Calculated properties

We ran r2SCAN+rVV10 on IrPdSb₆ [C2/m, monoclinic] and found that its bulk resistivity times mean free path along the axis where the product is largest is 42.5 ×10⁻¹⁶ Ω m².
When La3PtIn3Ge2 [P-62m] is calculated with r2SCAN meta-GGA, the bulk resistivity times mean free path along the axis where the product is largest is 29.4 ×10⁻¹⁶ Ω m².
We ran r2SCAN meta-GGA on MgHfSn₂ [R3̄m, rhombohedral] and found that its bulk resistivity times mean free path along the axis where the product is largest is 49.6 ×10⁻¹⁶ Ω m².
We ran r2SCAN meta-GGA on V₂PtN [P6₃/mmc, hexagonal] and found that its bulk resistivity times mean free path along the axis where the product is largest is 12.0 ×10⁻¹⁶ Ω m².
When ordered Ba₁.₅Sr₀.₅Pd [C2/m, monoclinic] is calculated with r2SCAN+rVV10, the bulk resistivity times mean free path along the axis where the product is largest is 52.5 ×10⁻¹⁶ Ω m².
We ran r2SCAN meta-GGA on iron distannide [Fddd, orthorhombic] and found that its bulk resistivity times mean free path along the axis where the product is largest is 18.6 ×10⁻¹⁶ Ω m² and its transport spin polarisation is 79 %.
We ran r2SCAN meta-GGA on NiPd₉Zn₂ [P4/mmm, tetragonal] and found that its bulk resistivity times mean free path along the axis where the product is largest is 11.4 ×10⁻¹⁶ Ω m² and its transport spin polarisation is 18 %.
We ran r2SCAN meta-GGA on Cr4Al8Si3 [P-1] and found that its bulk resistivity times mean free path along the axis where the product is largest is 131 ×10⁻¹⁶ Ω m².
When Nb₄AuC₂Sb [P6̄m2, hexagonal] is calculated with r2SCAN meta-GGA, the bulk resistivity times mean free path along the axis where the product is largest is 44.9 ×10⁻¹⁶ Ω m².
We ran r2SCAN meta-GGA on Sr₂Pt₃Al₉ [C2/c, monoclinic] and found that its bulk resistivity times mean free path along the axis where the product is largest is 76.1 ×10⁻¹⁶ Ω m².
We ran r2SCAN meta-GGA on CaZrAs [P4/nmm, tetragonal] and found that its bulk resistivity times mean free path along the axis where the product is largest is 728 ×10⁻¹⁶ Ω m².
When W₃MnB₃ [Cmcm, orthorhombic] is calculated with r2SCAN meta-GGA, the bulk resistivity times mean free path along the axis where the product is largest is 15.4 ×10⁻¹⁶ Ω m² and the transport spin polarisation is -26 %.